DFT results

formula; system; functional; remark; result
Ti(C6H6)2(g) + SiCl4(g) + 2 H2(g) → TiSi(s) + 2 C6H6(g) + 4 HCl(g); -; RPBE//rev-vdW-DF2; this method missed its lab check, putting depositions too far uphill; "reaction energy (electronic) 0.81 eV; ΔG_rxn (200 °C, each gas at 1 bar) -0.60 eV; ΔG_rxn (300 °C, each gas at 1 bar) -0.90 eV; ΔG_rxn (400 °C, each gas at 1 bar) -1.19 eV"
indium gallium oxide (amorphous, 2 In per 1 Ga); "O atom (bonded to 2 In and 1 Ga; 2.57 Å from the defect) at interstitial H (charge +1; as a hydroxyl; nearest metals Ga at 2.4 Å, In at 2.6 Å, Ga at 2.9 Å, In at 2.9 Å and In at 3.1 Å)"; LAK on r²SCAN geometries; "such values missed their lab check; a learned potential made the glass"; electric quadrupole coupling constant C_Q of the O-17 nucleus 4.03 MHz